Simulation summary

According to rev-vdW-DF2//r²SCAN+rVV10, the reaction SiMe3(NMe2) → SiMe3* + NMe2* (dissociative adsorption) on bare α-quartz SiO2(0001), closed by siloxane bridges (surface supercell of 1.44 nm²) (remark: r2SCAN+rVV10 missed its lab check on barriers; another bond may react more easily; may be largely strain) has an activation energy for the back reaction of 0.06 eV.